Simulation summary

MGGAC gives W2CuPd3 (space group Pmm2) (on the lattice of W2PtPd3) an electronic density of states near the Fermi level (within about 0.2 eV) of 0.559 states/eV per atom.
DFT (PBEsol) predicts that Hf3CN2 (space group #71) (in the unit cell of Ti3CN2) has an electronic density of states near the Fermi level (within about 0.2 eV) of 0.219 states/eV per atom, an isotropically averaged Drude plasma energy of 8.337 eV and a direction-averaged ρλ of 7.719 10⁻¹⁶ Ω m².
DFT (PBEsol) gives ZrSi2 (space group #139) an electronic density of states near the Fermi level (within about 0.2 eV) of 0.763 states/eV per atom, a mean Fermi velocity ⟨v_F⟩ of 4.834 10⁵ m/s, an isotropically averaged Drude plasma energy of 6.255 eV, a basal-plane Drude plasma energy ħω_p of 6.409 eV, an intraband plasma energy for polarisation parallel to the c axis of 5.937 eV and a direction-averaged ρλ of 7.696 10⁻¹⁶ Ω m².
hybrid DFT (HSE06) gives HfAgZnIn (space group #99) an electronic density of states near the Fermi level (within about 0.2 eV) of 0.367 states/eV per atom, a mean Fermi velocity ⟨v_F⟩ of 6.584 10⁵ m/s, a Hill shear modulus of 43.53 GPa, a Young's modulus E in the Hill approximation of 113.3 GPa, an elastic constant C11 of 146.6 GPa and an elastic constant C12 of 68.93 GPa.
GFN1-xTB (tight binding) predicts that Ge2SiC (space group P-4m2) (+2.25% uniaxial strain along [110], other dimensions held) has an electronic density of states near the Fermi level (within about 0.2 eV) of 0.090 states/eV per atom, an E_strained − E_unstrained of 3.950 meV atom⁻¹ and a σ (uniaxial, tension positive) of 3.145 GPa.
HSE12s predicts that NiInSn (space group #139) (in the unit cell of NiAuSn) has an electronic density of states near the Fermi level (within about 0.2 eV) of 0.226 states/eV per atom.
r2SCAN+rVV10 predicts that BaSrNb2O6 (space group Fm-3m) has an electronic density of states near the Fermi level (within about 0.2 eV) of 0.242 states/eV per atom.
hybrid DFT (HSE06) gives MoNi5 (space group #189) an electronic density of states near the Fermi level (within about 0.2 eV) of 0.593 states/eV per atom, a Hill shear modulus of 73.99 GPa, a Young's modulus E in the Hill approximation of 201.4 GPa, an elastic constant C11 of 360.3 GPa, an elastic constant C12 of 207.9 GPa and an elastic constant C13 of 152.0 GPa.